Simulation summary

Crystal & Symmetry & Case & Theory & Result \\
\hline
YHf8Al3 & P4/mmm & partner: MgO(001) & r2SCAN & adhesion energy per unit area on MgO(001) from r2SCAN DFT 1.86 J/m^2 \\
TiTaRe2 & Fm-3m & partner: MgO(001) & r2SCAN & adhesion energy per unit area on MgO(001) from r2SCAN DFT 1.79 J/m^2 \\
perovskite-type YRh3B & Pm-3m & partner: MgO(001) & r2SCAN & adhesion energy per unit area on MgO(001) from r2SCAN DFT 1.29 J/m^2; W_ad/W_coh on MgO(001) (r2SCAN) 0.29 \\
ScTi3V4W4B8C4 & Pmm2 & - & r2SCAN & adhesion energy per unit area on MgO(001) from r2SCAN DFT 2.05 J/m^2; W_ad/W_coh on MgO(001) (r2SCAN) 0.60 \\
V2ReCo & P4/mmm & partner: MgO(001) & r2SCAN & adhesion energy per unit area on MgO(001) from r2SCAN DFT 2.18 J/m^2; W_ad/W_coh on MgO(001) (r2SCAN) 0.38 \\